Calculated properties

formula & system & theory & remark & C44 [GPa] & C55 [GPa] & C66 [GPa] \\
\hline
polar Pca2₁ HfO$_2$ containing Y on 12.5% of cation sites together with compensating O-site vacancies on 3.12% of O sites & ε$_{biax}$ = -2%, (111) film, one Hf$_{28}$Y$_4$O$_{62}$ SQS, monodomain, axes: 1 long, 3 along P (P = 0 in fluorite) & GGA-PBEsol & not checked against measurements & 76 & 72 & 104 \\
polar Pca2₁ Hf$_{0.5}$Zr$_{0.5}$O$_2$ with cation-site Gd and anion-site F fractions of 12.5% and 6.25% respectively & zero stress, single Hf$_{14}$Zr$_{14}$Gd$_4$O$_{60}$F$_4$ SQS, single domain, axis 1 ∥ long axis, axis 3 ∥ P (fluorite reference) & GGA-PBEsol & not checked against measurements & 79 & 78 & 110 \\